With PBE0-D3(BJ)//ωB97X-D3(BJ), we obtain for the gas-phase dissociative ionization e⁻ + HfBr(NMe2)3 → Hf(NMe2)3⁺ + Br + 2 e⁻ (remark: not checked against measurements) a thermochemical threshold at 0 K of 10.22 eV.
With r²SCAN+rVV10, we obtain for BCl3 on the clean bixbyite In2O3(111) surface (associative (non-dissociative) adsorption at 0.56 nm⁻²) (remark: at best metastable, as a reacted form is lower in r2SCAN+rVV10) a deformation energy of the surface of 0.68 eV, an E_def(adsorbate) of 2.30 eV, an interaction energy of the strained adsorbate and surface in the distortion/interaction analysis of -5.56 eV, a nonlocal correlation contribution to the adsorption energy (dispersion) of -0.40 eV, a ΔZPE of adsorption of 0.03 eV and an ω_max of the adsorbate (harmonic) of 1050 cm-1.